First-principles data

Nb6CoRu5 (C2/m, monoclinic) by DFT (r2SCAN) -> ħω_p 3.51 eV, RMS Fermi velocity 2.91 ×10⁵ m/s, electrical resistivity times electron MFP 13.2 ×10⁻¹⁶ Ω m², ωp,min 2.92 eV, maximum plasma frequency 3.89 eV, product of resistivity and electron mean free path along the most favourable axis 10.9 ×10⁻¹⁶ Ω m²
Ag4Te2SeS5 (Amm2, orthorhombic) by r2SCAN+rVV10 -> ħω_p 1.32 eV, RMS Fermi velocity 2.77 ×10⁵ m/s, electrical resistivity times electron MFP 82.2 ×10⁻¹⁶ Ω m², ωp,min 0.70 eV, maximum plasma frequency 2.02 eV, product of resistivity and electron mean free path along the most favourable axis 36.3 ×10⁻¹⁶ Ω m²
Sc3FeIn3Ge2 (P-62m, hexagonal) by DFT (r2SCAN) -> ħω_p 1.68 eV, RMS Fermi velocity 2.11 ×10⁵ m/s, electrical resistivity times electron MFP 38.7 ×10⁻¹⁶ Ω m², ωp,min 1.55 eV, maximum plasma frequency 1.93 eV, product of resistivity and electron mean free path along the most favourable axis 30.2 ×10⁻¹⁶ Ω m²
lacunar spinel AlV4S8 (F-43m, cubic) by DFT (r2SCAN) -> ħω_p 1.01 eV, RMS Fermi velocity 1.69 ×10⁵ m/s, electrical resistivity times electron MFP 87.0 ×10⁻¹⁶ Ω m², spin polarization of the current -100 %
SrAuBi3 (Pmn21, orthorhombic) by r2SCAN+rVV10 -> ħω_p 3.35 eV, RMS Fermi velocity 6.31 ×10⁵ m/s, electrical resistivity times electron MFP 31.7 ×10⁻¹⁶ Ω m², ωp,min 2.91 eV, maximum plasma frequency 3.60 eV, product of resistivity and electron mean free path along the most favourable axis 29.4 ×10⁻¹⁶ Ω m²
Fe6ZnGe6 (P6/mmm, hexagonal) by DFT (r2SCAN) -> ħω_p 2.33 eV, RMS Fermi velocity 2.80 ×10⁵ m/s, electrical resistivity times electron MFP 31.1 ×10⁻¹⁶ Ω m², ωp,min 1.73 eV, maximum plasma frequency 2.58 eV, product of resistivity and electron mean free path along the most favourable axis 27.8 ×10⁻¹⁶ Ω m²
Hf3ZrAl2 (Fmm2, orthorhombic) by DFT (r2SCAN) -> ħω_p 3.58 eV, RMS Fermi velocity 3.38 ×10⁵ m/s, electrical resistivity times electron MFP 14.0 ×10⁻¹⁶ Ω m², ωp,min 2.92 eV, maximum plasma frequency 4.49 eV, product of resistivity and electron mean free path along the most favourable axis 9.67 ×10⁻¹⁶ Ω m²
ZrFePt2 (P4/mmm) by DFT (r2SCAN) -> ħω_p 4.12 eV, RMS Fermi velocity 5.24 ×10⁵ m/s, electrical resistivity times electron MFP 17.0 ×10⁻¹⁶ Ω m², ωp,min 3.85 eV, maximum plasma frequency 4.60 eV, product of resistivity and electron mean free path along the most favourable axis 15.3 ×10⁻¹⁶ Ω m²
Ti3NiPt2 (Cmmm, orthorhombic) by DFT (r2SCAN) -> ħω_p 4.53 eV, RMS Fermi velocity 4.15 ×10⁵ m/s, electrical resistivity times electron MFP 10.6 ×10⁻¹⁶ Ω m², ωp,min 3.91 eV, maximum plasma frequency 5.37 eV, product of resistivity and electron mean free path along the most favourable axis 8.06 ×10⁻¹⁶ Ω m²
La12AgIn3 (P4/mmm, tetragonal) by DFT (r2SCAN) -> ħω_p 2.73 eV, RMS Fermi velocity 2.84 ×10⁵ m/s, electrical resistivity times electron MFP 21.1 ×10⁻¹⁶ Ω m², ωp,min 2.33 eV, maximum plasma frequency 2.91 eV, product of resistivity and electron mean free path along the most favourable axis 18.7 ×10⁻¹⁶ Ω m²
Ba3CaAu (Pm-3m, cubic) by DFT (r2SCAN) -> ħω_p 2.42 eV, RMS Fermi velocity 4.12 ×10⁵ m/s, electrical resistivity times electron MFP 36.4 ×10⁻¹⁶ Ω m²
Mg3Pd2Ga4 (C2/m, monoclinic) by DFT (r2SCAN) -> ħω_p 6.05 eV, RMS Fermi velocity 9.91 ×10⁵ m/s, electrical resistivity times electron MFP 14.0 ×10⁻¹⁶ Ω m², ωp,min 5.34 eV, maximum plasma frequency 6.47 eV, product of resistivity and electron mean free path along the most favourable axis 12.2 ×10⁻¹⁶ Ω m²
Mg2Pd5Bi (Pbam) by DFT (r2SCAN) -> ħω_p 3.54 eV, RMS Fermi velocity 4.44 ×10⁵ m/s, electrical resistivity times electron MFP 19.1 ×10⁻¹⁶ Ω m², ωp,min 3.12 eV, maximum plasma frequency 3.87 eV, product of resistivity and electron mean free path along the most favourable axis 16.3 ×10⁻¹⁶ Ω m²
YMgNi2Ga2 (P-3m1, trigonal) by DFT (r2SCAN) -> ħω_p 5.09 eV, RMS Fermi velocity 5.11 ×10⁵ m/s, electrical resistivity times electron MFP 10.7 ×10⁻¹⁶ Ω m², ωp,min 3.47 eV, maximum plasma frequency 5.73 eV, product of resistivity and electron mean free path along the most favourable axis 9.04 ×10⁻¹⁶ Ω m²
Nb6WSn (Pm-3, cubic) by DFT (r2SCAN) -> ħω_p 3.00 eV, RMS Fermi velocity 3.30 ×10⁵ m/s, electrical resistivity times electron MFP 19.0 ×10⁻¹⁶ Ω m²
Fr2CrI4 (I4/mmm, tetragonal) by r2SCAN+U+rVV10 -> ħω_p 1.56 eV, RMS Fermi velocity 6.23 ×10⁵ m/s, electrical resistivity times electron MFP 128 ×10⁻¹⁶ Ω m², ωp,min 0.25 eV, maximum plasma frequency 1.91 eV, product of resistivity and electron mean free path along the most favourable axis 86.4 ×10⁻¹⁶ Ω m²
ErCr2Si2 (I4/mmm, tetragonal) by DFT (r2SCAN) -> ħω_p 3.10 eV, RMS Fermi velocity 3.69 ×10⁵ m/s, electrical resistivity times electron MFP 20.8 ×10⁻¹⁶ Ω m², ωp,min 2.65 eV, maximum plasma frequency 3.30 eV, product of resistivity and electron mean free path along the most favourable axis 18.9 ×10⁻¹⁶ Ω m²
Cu6Ge5 (C2/c, monoclinic) by DFT (r2SCAN) -> ħω_p 5.86 eV, RMS Fermi velocity 7.63 ×10⁵ m/s, electrical resistivity times electron MFP 11.6 ×10⁻¹⁶ Ω m², ωp,min 5.56 eV, maximum plasma frequency 6.28 eV, product of resistivity and electron mean free path along the most favourable axis 10.5 ×10⁻¹⁶ Ω m²
LaTaNbGe2 (I-4m2, tetragonal) by DFT (r2SCAN) -> ħω_p 3.59 eV, RMS Fermi velocity 5.62 ×10⁵ m/s, electrical resistivity times electron MFP 22.7 ×10⁻¹⁶ Ω m², ωp,min 2.08 eV, maximum plasma frequency 4.14 eV, product of resistivity and electron mean free path along the most favourable axis 17.6 ×10⁻¹⁶ Ω m²
Ca3NiIn3Ge2 (P-62m, hexagonal) by DFT (r2SCAN) -> ħω_p 3.15 eV, RMS Fermi velocity 5.86 ×10⁵ m/s, electrical resistivity times electron MFP 30.9 ×10⁻¹⁶ Ω m², ωp,min 3.02 eV, maximum plasma frequency 3.40 eV, product of resistivity and electron mean free path along the most favourable axis 24.9 ×10⁻¹⁶ Ω m²
TlEuMnS3 (P21/m, monoclinic) by DFT (r2SCAN) -> ħω_p 0.60 eV, RMS Fermi velocity 0.86 ×10⁵ m/s, electrical resistivity times electron MFP 159 ×10⁻¹⁶ Ω m², ωp,min 0.19 eV, maximum plasma frequency 0.96 eV, product of resistivity and electron mean free path along the most favourable axis 73.4 ×10⁻¹⁶ Ω m²
Ni2CrSe6 (C2/m, monoclinic) by r2SCAN+rVV10 -> ħω_p 2.36 eV, RMS Fermi velocity 3.71 ×10⁵ m/s, electrical resistivity times electron MFP 35.1 ×10⁻¹⁶ Ω m², ωp,min 1.80 eV, maximum plasma frequency 3.01 eV, product of resistivity and electron mean free path along the most favourable axis 21.7 ×10⁻¹⁶ Ω m²
Y5In2Bi2 (Cmce, orthorhombic) by r2SCAN+rVV10 -> ħω_p 1.26 eV, RMS Fermi velocity 2.09 ×10⁵ m/s, electrical resistivity times electron MFP 71.8 ×10⁻¹⁶ Ω m², ωp,min 0.89 eV, maximum plasma frequency 1.49 eV, product of resistivity and electron mean free path along the most favourable axis 51.9 ×10⁻¹⁶ Ω m²
Sr11Ca3 (Immm) by DFT (r2SCAN) -> ħω_p 1.37 eV, RMS Fermi velocity 2.18 ×10⁵ m/s, electrical resistivity times electron MFP 66.9 ×10⁻¹⁶ Ω m², ωp,min 0.77 eV, maximum plasma frequency 1.95 eV, product of resistivity and electron mean free path along the most favourable axis 39.0 ×10⁻¹⁶ Ω m²
LaCu2Si (R-3m, rhombohedral) by DFT (r2SCAN) -> ħω_p 4.90 eV, RMS Fermi velocity 5.20 ×10⁵ m/s, electrical resistivity times electron MFP 11.8 ×10⁻¹⁶ Ω m², ωp,min 3.45 eV, maximum plasma frequency 5.48 eV, product of resistivity and electron mean free path along the most favourable axis 9.74 ×10⁻¹⁶ Ω m²
Co3Cu2Al8 (Cmmm, orthorhombic) by DFT (r2SCAN) -> ħω_p 4.72 eV, RMS Fermi velocity 6.05 ×10⁵ m/s, electrical resistivity times electron MFP 14.2 ×10⁻¹⁶ Ω m², ωp,min 3.88 eV, maximum plasma frequency 5.32 eV, product of resistivity and electron mean free path along the most favourable axis 11.3 ×10⁻¹⁶ Ω m²
Ca2MgRh2In3 (Cm, monoclinic) by DFT (r2SCAN) -> ħω_p 3.97 eV, RMS Fermi velocity 5.37 ×10⁵ m/s, electrical resistivity times electron MFP 18.4 ×10⁻¹⁶ Ω m², ωp,min 2.02 eV, maximum plasma frequency 4.75 eV, product of resistivity and electron mean free path along the most favourable axis 11.3 ×10⁻¹⁶ Ω m²
UIr2Ge2 (P4/nmm, tetragonal) by DFT (r2SCAN) -> ħω_p 2.75 eV, RMS Fermi velocity 2.88 ×10⁵ m/s, electrical resistivity times electron MFP 21.6 ×10⁻¹⁶ Ω m², ωp,min 1.62 eV, maximum plasma frequency 3.16 eV, product of resistivity and electron mean free path along the most favourable axis 16.9 ×10⁻¹⁶ Ω m²
Ti3MoMn4 (P4/mmm) by DFT (r2SCAN) -> ħω_p 3.97 eV, RMS Fermi velocity 4.09 ×10⁵ m/s, electrical resistivity times electron MFP 13.7 ×10⁻¹⁶ Ω m², ωp,min 2.32 eV, maximum plasma frequency 4.58 eV, product of resistivity and electron mean free path along the most favourable axis 10.1 ×10⁻¹⁶ Ω m²
LaMg3Rh (P21/m, monoclinic) by DFT (r2SCAN) -> ħω_p 2.86 eV, RMS Fermi velocity 4.03 ×10⁵ m/s, electrical resistivity times electron MFP 25.8 ×10⁻¹⁶ Ω m², ωp,min 2.56 eV, maximum plasma frequency 3.25 eV, product of resistivity and electron mean free path along the most favourable axis 20.6 ×10⁻¹⁶ Ω m²
LaMgIrSi2 (I-4m2) by DFT (r2SCAN) -> ħω_p 3.25 eV, RMS Fermi velocity 4.49 ×10⁵ m/s, electrical resistivity times electron MFP 21.9 ×10⁻¹⁶ Ω m², ωp,min 3.16 eV, maximum plasma frequency 3.43 eV, product of resistivity and electron mean free path along the most favourable axis 19.6 ×10⁻¹⁶ Ω m²
Nb2Au2Al (Cmmm) by DFT (r2SCAN) -> ħω_p 4.25 eV, RMS Fermi velocity 3.86 ×10⁵ m/s, electrical resistivity times electron MFP 12.4 ×10⁻¹⁶ Ω m², ωp,min 3.01 eV, maximum plasma frequency 5.58 eV, product of resistivity and electron mean free path along the most favourable axis 8.05 ×10⁻¹⁶ Ω m²